Computed values

substrate-free ultrathin film of anatase-type TiO2 (parent space group I41/amd, (001) orientation, 8 cation layers), unpassivated | one-shot HSE06 on r²SCAN+rVV10 orbitals and geometries (remark: not checked against measurements) | surface energy σ (mean of both faces): 1.08 J/m²
amorphous In-Ga-Zn oxide (In:Ga:Zn = 2:1:2), O atom (bonded to 1 In and 2 Ga; 2.92 Å from the defect) at an O vacancy holding one H (charge +1; as H on metal; the missing O was bonded to 1 In, 1 Ga and 1 Zn; nearest metals Ga at 1.8 Å, Zn at 1.9 Å, In at 2.2 Å, In at 3.5 Å and Ga at 3.5 Å) | r2SCAN (remark: not checked against measurements; a learned potential made the glass; without the cell's charged background, about 0.2 eV higher per unit of positive charge; with the core hole its sign may differ) | O 1s binding energy shift without final-state effects, relative to the O average in the defect-free film: 0.27 eV | defect-induced initial-state shift in the O 1s binding energy of the same atom: 0.12 eV
non-crystalline InGaZnO4 formed by cooling at 270 kelvin per picosecond, O atom (bonded to 2 Ga and 1 Zn; 2.21 Å from the defect) at interstitial H (charge +1; as a hydroxyl; nearest metals Zn at 2.5 Å, Zn at 2.5 Å, In at 2.7 Å, Ga at 3.0 Å and Ga at 3.0 Å) | LAK on r²SCAN geometries (remark: such values missed their lab check; a learned potential made the glass) | ¹⁷O quadrupolar coupling constant C_Q: -3.65 MHz
otherwise unpassivated Si(001)-(2×1) with Ge in the topmost layer, reaction BH* → B* + H* (decomposition of an adsorbed fragment; the group's H moves to a surface Ge atom that is two bonds from its site) bridging the two atoms of one dimer (Ge and Ge), surface cell area 2.36 nm² | RPBE//r²SCAN+rVV10 (remark: not checked against measurements; other bonds change too) | reaction energy (negative = exothermic): 0.05 eV
adsorbed InCl3 on bare Cu(111), adsorbed as the whole molecule, 1.14 per square nanometre | r²SCAN+rVV10 (remark: at best metastable, as a reacted form is lower in r2SCAN+rVV10) | shortest adsorbate–surface In–Cu distance: 2.63 Å | shortest adsorbate–surface Cl–Cu distance: 2.52 Å | maximum adsorption-induced In–Cl bond length change: 0.205 Å
a-In–Ga–Zn–O with cation ratio In:Ga:Zn = 1:3:2, Zn atom (bonded to 4 O at 1.93 to 2.05 Å) (the lower in coupling of 2 such), pristine structure from quench run 2 | LAK on r²SCAN geometries (remark: such values missed their lab check; a learned potential made the glass) | ⁶⁷Zn quadrupole coupling constant (C_Q): -20.4 MHz
the reaction cyclo[C(CH3)(NCH3)N(CH3)Si]* → SiN(C(CH3)(NCH3))(CH3)* on Ru(10-11) | r²SCAN+rVV10//rev-vdW-DF2 (remark: the same calculation in rev-vdW-DF2 missed its lab check; a pose with a barely broken bond is lower; DFT didn't follow the whole path) | ETS − EIS, with the adsorbed reactant as initial state: 0.52 eV
a-In–Ga–Zn–O with cation ratio In:Ga:Zn = 4:2:3, O atom (neighbours Zn at 2.00 Å (which has 5 O), In at 2.10 Å (4 O), In at 2.30 Å (5 O), In at 2.31 Å (5 O); 2.6 Å from the defect) at an O vacancy (charge 0; the missing O was bonded to 1 In, 1 Ga and 1 Zn; nearest metals Ga at 1.6 Å, Zn at 1.7 Å, In at 2.3 Å, In at 3.0 Å and Zn at 3.1 Å) | HSE06 on r²SCAN geometries (remark: such values missed their lab check; a learned potential made the glass) | ¹⁷O quadrupolar coupling constant C_Q: -3.46 MHz | ηQ: 0.28
Rh in Fm-3m, free-standing 1.33 nm thick (100) film, 7 atomic layers, 300 K, current along [011] | PBEsol + non-self-consistent spin-orbit coupling on rescaled r²SCAN geometries (remark: not checked against measurements) | ballistic conductance divided by width (Gb/W): 28.9 G₀/nm | ballistic conductance normalised to cross-sectional area: 1.69 ×10¹⁵ S/m² | ballistic conductance per unit area relative to bulk: 0.740 | bulk-normalized conductivity (CRTA, same τ as bulk): 0.578
aqueous cleavage of the Si-O bond of Si(OSiH3)2(SiH3)-OSiH3 (a cluster model of silicon's native oxide) by water (helped by H3PO4), reactants plus 3 explicit H2O, etchant conc. 1 M, direct non-adduct route | ωB97M-V/C-PCM//B3LYP-D4 (remark: this method missed its lab check; the change with temperature is unreliable) | log10 of the Eyring rate constant per bond (s⁻¹) at 80 °C and 1 M etchant: -4.4 | log10 of the Eyring rate constant per bond (s⁻¹) at 160 °C and 1 M etchant: -3.3
wurtzite GaN in P63mc, Cd on Ga's site, charge -1 | PBEsol | separation between the cadmium atom and each of its 3 nearest nitrogen atoms: 2.16 Å | Cd–N stretching force constant for the 3 nearest N neighbors: 7.5 eV/Å² | Cd–N distance (4th nearest N atom): 2.17 Å | spring constant along the line from cadmium to the 4th closest nitrogen atom: 7.0 eV/Å²
polar orthorhombic (Pca21) Hf0.5Zr0.5O2 with Sm on 6.25% of the cation sites and compensating vacancies on 1.56% of the O sites, cell relaxed to zero stress, single Hf15Zr15Sm2O63 SQS, all units switched together via the tetragonal structure | r2SCAN (remark: the same calculation in r2SCAN+rVV10 missed its lab check; the tetragonal structure is distorted; real films switch at far lower fields) | intrinsic coercive field from max. dE/dP along the path, forward switching: 11.9 MV/cm | backward intrinsic coercive field (maximum-slope estimate from the switching path): 7.5 MV/cm
wurtzite GaN containing 33.3 at.% yttrium relative to total cations, (0001)-oriented film at +2% biaxial strain, single Ga32Y16N48 special quasirandom structure, lowest unconstrained polarization-switching path found for 48 formula units | HSE06 on r²SCAN+rVV10 geometries (remark: not checked against measurements) | polarisation switching barrier: 45.1 meV per formula unit
Mo(110) + 0.9 F nm⁻² (terrace), etch step *MoO2 + *F → MoO2F(g) (the Mo is an adatom, and takes F from the terrace), surface unit cell of 1.12 nm² | transition-state theory on r²SCAN+rVV10 (remark: not checked against measurements; the products lie above the transition state) | log10(k/s⁻¹) for barrier crossing at 25 °C: 2.8 | log10(k/s⁻¹) for barrier crossing at 250 °C: 7.1 | log10(k/s⁻¹) for barrier crossing at 600 °C: 9.4
SiCl4 adsorption on AlN(0001) with F coverage of three quarters relative to the top Al atoms, adsorbed as the whole molecule, 1.00 per square nanometre | ωB97M-V//r²SCAN+rVV10 (remark: not checked against measurements; the slab has an unscreened polarization field; at best metastable, as a reacted form is lower in r2SCAN+rVV10; a bond of the surface opens) | electronic adsorption energy ΔE_ads, exothermic negative: -1.32 eV
cubic indium phosphide in F-43m, no. 216, H_i center, μ_tot(q = 0) = 1 μB, μ_tot(q = -1) = 0 μB, q = 0 in a metastable atomic configuration | HSE06 + one-dimensional multiphonon theory (remark: one charge is never the lowest (negative U); such values missed their lab check badly, and real capture can be far faster) | electron capture cross section by direct multiphonon emission at room temperature for the defect in charge state 0: 1.9e-15 cm² | electron capture cross section by direct multiphonon emission at 150 K for the defect in charge state 0: 2.8e-16 cm² | electron capture cross section by direct multiphonon emission at 450 K for the defect in charge state 0: 4.2e-15 cm² | nonradiative electron capture coefficient at room temperature, direct multiphonon emission, for a center initially in charge state 0: 7.7e-08 cm³/s | Eσ for electron capture near 300 K, initial charge state q = 0: 0.06 eV
MoO2I2 adsorbed on the Si-terminated Mo5Si3(110) surface | rev-vdW-DF2 | change in zero-point energy upon adsorption: 0.01 eV | q_ads (Bader): -2.08 e | adsorption-induced work function change at a coverage of one adsorbate per 1.01 nm²: 0.57 eV | highest-frequency harmonic mode of the adsorbate: 681 1/cm
amorphous In-Zn-O with In:Zn = 1:1, Zn atom (neighbours O at 1.95, 1.96, 2.05 and 2.18 Å; H at 1.83 Å; nearest metal Zn at 2.76 Å; 1.83 Å from the defect) at an O vacancy holding one H (charge -1; as H on metal; the missing O was bonded to 3 In and 1 Zn; nearest metals In at 1.7 Å, In at 2.3 Å, In at 2.5 Å, In at 2.5 Å and Zn at 3.5 Å) | r2SCAN (remark: such values missed their lab check; a learned potential made the glass; it may ionize in a larger cell; metals trap two of the electrons, and in HSE06 such forms are almost never as stable as charge +1) | ⁶⁷Zn quadrupole coupling constant (C_Q): -11.1 MHz | ηQ: 0.81
SiH2OCH3 adsorbed on Si-terminated TaSi2(10-12) | r²SCAN+rVV10//rev-vdW-DF2 (remark: the same calculation in rev-vdW-DF2 missed its lab check; the surface itself rearranges) | formation energy referenced to gas-phase CH4, H2O, SiH4 and H2: -0.86 eV
Al in Fm-3m, cleavage through a sheet of V on Al sites in the (111) plane, 3.63 V per nm² or 1 per 4 primitive cells of the plane, neutral cell, cut between atomic planes 2.30 Å apart | r2SCAN | tensile stress across the cleavage plane when rigidly opened by 2.2 Å: 2.73 GPa
Pt monovacancy in a freestanding 1T-phase PtS2 monolayer | r²SCAN+rVV10 (remark: such values missed their lab check) | (0/−) defect level above the top of the valence band: 1.82 eV | (0/−) defect level below the bottom of the conduction band: 0.25 eV | vacuum-aligned ε(0/-1): -4.86 eV
aqueous cleavage of the Si-N bond of SiF3-NHSiH3 (a cluster model of silicon nitride) by NH2OH (by its O), 3 additional explicit H₂O, etchant at 1 mol L⁻¹, associative reaction path | DLPNO-CCSD(T)/CBS//B3LYP-D4 plus ωB97M-V/SMD solvation (remark: this method missed its lab check; another path, with a much lower barrier, may be taken instead; ωB97M-V's Si-N barriers are far below those from measured etch rates) | overall free-energy barrier ΔG‡ (25 °C, largest climb from the reactants or any earlier minimum): 39.2 kJ mol⁻¹ | log10 of the Eyring rate constant per bond (s⁻¹) at 25 °C and 1 M etchant: 5.9
a Si dangling bond (backed by three Si) with added Cl near the interface of HfO2 on Si(001), 0.7 Å into the Si from interface 2, the lower (001) face of Si against HfO2 | r2SCAN (remark: one site in one model; the site was built around H, so may be tight; a lower structure may be missing; the passivant also bonds to other atoms; not checked against measurements) | chlorine binding energy (positive when bound, relative to the free atom) for a charge-conserving reaction at q = 0: 4.24 eV | binding energy Eb with respect to a free Cl atom (EF at the Si VBM, Eb > 0 if bound): 4.09 eV | binding energy relative to an isolated Cl atom with the Fermi level at Si midgap (positive = bound): 3.71 eV | binding energy referenced to a single Cl atom in vacuum (n-type limit with EF at the Si CBM, positive for exothermic binding): 3.34 eV
gaseous MoH(CO)3, name: tricarbonylhydridomolybdenum | binary-encounter-Bethe (BEB) theory on Hartree-Fock orbitals with an ωB97M-V threshold (remark: not checked against measurements; Hartree-Fock's electronic state may differ from DFT's) | electron collisional ionisation rate coefficient in a Maxwellian plasma with kT_e = 2 eV: 5.1e-16 m³/s | electron collisional ionisation rate coefficient in a Maxwellian plasma with kT_e = 3 eV: 3.3e-15 m³/s | electron collisional ionisation rate coefficient in a Maxwellian plasma with kT_e = 5 eV: 1.8e-14 m³/s | electron collisional ionisation rate coefficient in a Maxwellian plasma with kT_e = 10 eV: 8.7e-14 m³/s
zinc-blende gallium phosphide, V_P center, charge +2, spin 1/2, about C3v symmetry, nucleus: Ga with 3 P at 2.31 Å, with the most spin, mean of 3 alike | HSE06 (remark: this charge is never the stable one) | Voronoi spin population of the atom: 0.179 electrons | Ns↑ − Ns↓ in the atom's PAW sphere: 0.006 electrons | atomic p spin population ρp (PAW sphere): 0.073 electrons | d-projected spin magnetization within the atom's PAW sphere: 0.002 electrons
As2Cu4K in R-3m, no. 166, crystal structure from r2SCAN | r²SCAN with spin–orbit coupling + Boltzmann transport with a constant mean free path (remark: the same calculation in r2SCAN missed its lab check; the mean Hall coefficient's sign depends on the scattering that is assumed; so anisotropic that a polycrystal's value can lie far from the mean; numerically unsure, as it hardly conducts in one direction) | 295 K ordinary Hall coeff. (low field, B along a, − for electrons, + for holes): 16.9 ×10⁻¹⁰ m³/C | low-field ordinary Hall coefficient RH at 295 K for B ∥ c: 5.14 ×10⁻¹⁰ m³/C | ordinary RH at 295 K (low-field limit, directional average, negative if electron-like): 13.0 ×10⁻¹⁰ m³/C
N on O's site in amorphous In-Zn oxide (In:Zn = 1:2), charge -1, as a nitride ion, with N bonded to Zn at 1.91 Å, Zn at 1.97 Å, In at 2.05 Å, In at 2.30 Å | r2SCAN (remark: a learned potential made the glass) | highest harmonic vibrational frequency of the defect atoms (host fixed): 670 1/cm | Bader charge q_Bader of that N: -1.49 e
the Σ19 (331)[1-10] symmetric tilt grain boundary in rock-salt HfN | r2SCAN | largest interstitial site radius, taken to the nearest atomic centre rather than the atom's surface: 2.19 Å
gas-phase oxygen transfer Rh(acac)(CO) + N2O → RhO(acac)(CO) + N2, acac: acetylacetonate | r²SCAN-D4//ωB97X-D3(BJ) (remark: the same calculation in ωB97M-V missed its lab check on activation energies; spin-contaminated) | activation enthalpy at 298 K relative to the separated reactants on the singlet surface: 13.2 kJ mol⁻¹
cyclo[CCCCHCHCH] adsorbed on Ir(111) | RPBE//rev-vdW-DF2 (remark: the same calculation in rev-vdW-DF2 missed its lab check) | formation energy referenced to gas-phase CH4 and H2: 8.78 eV
formation of adsorbed fluorine and phosphorus atoms from adsorbed PF on silicon-terminated hexagonal MoSi2(10-11) | RPBE//rev-vdW-DF2 | ETS − EIS, with the adsorbed reactant as initial state: 0.51 eV
Al_2 on hydroxylated α-Al2O3(0001) (15.3 bridging OH nm⁻²), putative global minimum, unreacted with the surface | rev-vdW-DF2 (remark: the same calculation in r2SCAN+rVV10 missed its lab check) | energy released per atom when isolated adatoms aggregate into the cluster (positive if exothermic): 0.23 eV | E_(N−1) + E1 − EN (adsorbed clusters and isolated adatom): 0.47 eV | energy per atom relative to the bulk metal: 1.89 eV | binding energy per atom relative to free atoms (positive = bound): 1.46 eV